## MgF2 (101) (P42/mnm)/Mg2PN3 (100) (Cmc21) stack
r2SCAN+rVV10 results
ideal work of separation: 1.80 J m⁻²
shortest nearest-neighbor distance across the interface: 1.93 Å
interface dipole (ID): 1.51 eV